Computed values

- gaseous OsS2, name: osmium disulfide: binary-encounter-Bethe (BEB) theory on Hartree-Fock orbitals with an ωB97M-V threshold (remark: not checked against measurements; its ionization threshold is unsure; Hartree-Fock's electronic state may differ from DFT's) kiz (Maxwellian, Te = 2 eV) 5.5e-16 m³/s, kiz (Maxwellian, Te = 3 eV) 3.9e-15 m³/s, kiz (Maxwellian, Te = 5 eV) 2.2e-14 m³/s, kiz (Maxwellian, Te = 10 eV) 9.9e-14 m³/s